Simulation summary

Calculations on a C atom (bonded to 3 H and C; C-C 1.49 Å) of intact adsorbed acetylacetone (enol) on hydroxylated monoclinic HfO2(-111), with 2.3 terminal OH, 2.3 bridging OH and 2.3 H2O per nm² (coverage 0.76 per nm²) with r2SCAN ΔSCF on r2SCAN+rVV10 geometries (remark: not checked against measurements; at best metastable, as a reacted form is lower) yield a ΔEB(C 1s) relative to C bound to 3 H and C (non-H neighbor at 1.50 Å) in the free Hacac molecule of -0.50 eV, an initial-state part of the C 1s shift (relative to C bonded to 3 H and C in gaseous Hacac, 1.50 Å from its heavy neighbour) of 0.67 eV and a final-state (screening) part of the C 1s shift (relative to C bonded to 3 H and C in gaseous Hacac, 1.50 Å from its heavy neighbour) of -1.17 eV.
Calculations on a free-standing (001) slab of monoclinic (P21/c) ZrO2 with 6 cation layers (2×1 cell, bare, doped with 1 Ti for Zr per 54 Å² cell, dopants in the second cation layer) with one-shot HSE06 on r2SCAN+rVV10 orbitals and geometries (remark: the same calculation in r2SCAN+rVV10 missed its lab check) yield a segregation energy ΔE_seg with respect to the slab's middle layers (negative values favour segregation) of -0.270 eV per Ti.
Calculations on (001)-oriented polar orthorhombic Hf0.5Zr0.5O2 (space group Pca2_1) between short-circuited tantalum-terminated TaN(111) electrodes (8 cation planes thick, ordered alloy, rock-salt TaN strained to fit the film, abrupt single-domain model, polarization counted from cubic fluorite, with 1/2 F added for each outermost cation at its top interface, polarized toward the top interface, at the interface that the polarization points toward) with r2SCAN+rVV10 (remark: not checked against measurements; an electrode reconstructed; the film reconstructed here) yield a film–electrode spacing, measured from the outermost cations to the first electrode plane of 2.82 angstrom, a buckling of the interfacial electrode plane of 0.30 angstrom, a σ_Bader (electrode half next to the interface) of 4.01 e/nm², a mean QTAIM charge of the outermost F atoms in the film of -0.82 e, a mean QTAIM charge of the outermost O atoms in the film of -1.29 e and a maximum height of the film's F atoms above its outermost cation plane of 0.61 angstrom.
With r2SCAN ΔSCF on r2SCAN+rVV10 geometries, we obtain for a Mo atom (bonded to 2 O and 2 Cl, and to P of the surface) of intact adsorbed MoO2Cl2 on bare InP(110) surface (coverage 0.68 per nm²) (remark: not checked against measurements; less sure, as electrons probably drifted into a level that the hole pulls down; less sure for a transition metal in a compound) a Mo 3d5/2 core-level shift relative to Mo bonded to 2 O and 2 Cl in gas-phase MoO2Cl2 of -3.30 eV and a final-state term of ΔEB(Mo 3d5/2) relative to Mo coordinated to 2 O and 2 Cl in gaseous MoO2Cl2 of -3.19 eV.
With PBE0-D3(BJ) on r2SCAN+rVV10 geometries, we obtain for the reaction Si-O + NH3 → Si-NH2 + H-O of one molecule with one Si-O bond in glassy TiSi2O6 (at one 1.66 Å bond picked for a low transition state, with the attacked Si bonded to 4 O, and the leaving O to 1 Si and 1 Ti at an angle of 142° to the bond) (remark: barely checked against measurements; a learned potential made the glass; other bonds change too; probably about 0.2 eV too low, to judge by coupled cluster on molecules; the search is unsure in glasses with a metal; the highest of 2 saddles; next to no barrier is left with zero-point energy) a barrier to reaction from the molecule's energetically most favourable state beside the bond of 0.02 eV.
With DFT (r2SCAN), we obtain for the (Ge_Si–P_Si) defect complex in beta-silicon nitride (#176) (net spin 1 μB at charge -2 and 0 μB at charge -3) (remark: it has rearranged away from the named sites; one charge is never the lowest (negative U); the pair isn't bound at some charges; such values missed their lab check) an emission linewidth at 0 K for hole capture by the -3 charge state of 0.63 eV.
With r2SCAN with a full core hole, we obtain for an O atom (neighbours In at 2.15 Å (which has 6 O), In at 2.17 Å (5 O), In at 2.28 Å (6 O), In at 2.37 Å (5 O); 2.5 Å from the defect) at an O vacancy (charge +2; the missing O was bonded to 3 In; nearest metals In at 2.3 Å, In at 2.7 Å, In at 2.8 Å, Zn at 2.9 Å and Zn at 3.0 Å) in amorphous In-Zn oxide (In:Zn = 2:1) (1 eV broadening, energy scale calibrated to ZnO's measured peak) (remark: such values missed their lab check; a learned potential made the glass; includes a lasting rearrangement of the glass) a X-ray absorption onset E_onset at the O K edge (0.25 Mb criterion) of 531.11 eV, an absorption-weighted mean photon energy ⟨E⟩ at the O K edge from 528 to 548 eV of 538.13 eV, a position of the 1st of 3 absorption peaks at the O K edge of 533.5 eV, an O K-edge absorption peak energy (2nd of 3 peaks) of 537.7 eV and an energy position of peak 3 of 3 in the O K-edge absorption spectrum of 539.4 eV.
With DFT (r2SCAN), we obtain for B on Si's site next to S on C's site in 4H-SiC (P63mc) (in its lowest form at each charge) (remark: its two charges lie on unlike sites or axes; not checked against measurements) a (+/0) level relative to the valence band maximum of 2.47 eV, a pressure coefficient of the (+1/0) charge transition level with respect to the valence band edge of 5 meV/GPa and a pressure derivative of the (+1/0) level depth below the conduction-band minimum of -2 meV/GPa.
Calculations on the post-reaction complex of the gas-phase silylation Mo(N(CH3)2)4 + SiH2Cl2 → Mo(N(CH3)2)3(SiHCl2) + HN(CH3)2 (singlet) with ωB97M-V//ωB97X-D3(BJ) (remark: not checked against measurements) yield a ΔH_298 with respect to the isolated reactants of -18.4 kJ/mol.
Calculations on dissociation of adsorbed SiHOC(CH3)(CHC(CH3)(O)) into acac* and SiH* on Pt(111) (acac: acetylacetonate) with r2SCAN+rVV10//rev-vdW-DF2 (remark: not checked against measurements) yield a reaction energy relative to isolated adsorbed species, without coadsorbate interactions of 0.65 eV.
Calculations on the reaction Ir(C2H4)2(Cp)* → Ir(cyclo[CCHCHCHCH])(C2H4)2* + H* on Ir(111) precovered with 1.9 (Cp) per nm² (1.61 nm² cell) with rev-vdW-DF2 (remark: the layer has a lower arrangement that the search missed; the barrier may be too high, as the path starts above the reactants' lowest state) yield a r(C···H) of the scissile bond in the transition structure of 1.44 angstrom, an imaginary frequency of the transition state (magnitude, rigid slab) of 600 cm-1, a net QTAIM charge on the adsorbate in the transition state of -0.03 e and a zero-point energy correction to the forward activation energy of -0.16 eV.
With HSE06 at r2SCAN's lattice, we obtain for the (v_N–H_i) defect complex in AlN (aluminum nitride) (charge -2, Cs symmetry) an interatomic distance d_H–Al from the defect H, averaged over 2 adjacent Al atoms of 1.628 angstrom.
With DD-PBE0 on HSE06 geometries, we obtain for the (S_As–v_Ga) defect complex in GaAs (gallium arsenide) (charge 0, spin 1, about Cs symmetry, nucleus: As with 4 Ga at 2.45 to 2.47 Å, 4.07 Å from the atom with the most spin, mean of 2 alike) (remark: the ground state is unsure; the isotropic part lacks core polarization) an A_iso(⁷⁵As) of 5.44 MHz and a b(⁷⁵As) (anisotropic hf term, A∥ = a + 2b) of 8.09 MHz.
Calculations on the reaction Ru(acac)(CO)2* → Ru(CO)2* + acac* on Al/Ru-terminated RuAl(110) (acac: acetylacetonate) with rev-vdW-DF2 (remark: this method missed its lab check; DFT didn't follow the whole path) yield an activation energy (Ea) relative to the adsorbed reactant state of 0.92 eV.
With rev-vdW-DF2, we obtain for the band of the Al-Cl stretch of Cl bonded to Al (one mode per cell) at the reacting site after the step AlCl3 → AlCl2* + Cl* on clean Rh(111) (1.0 nm² cell) (remark: such values missed their lab check in r2SCAN+rVV10; the product may have lower forms) a harmonic vibrational wavenumber ν̃ of 537 cm-1.
With CCSD(T)//ωB97X-D3(BJ), we obtain for the gas-phase dissociative ionization e⁻ + BMe2(StBu) → BMe2 + StBu⁺ (rearranged) + 2 e⁻ (remark: not checked against measurements) a thermochemical onset at 0 K of 10.99 eV.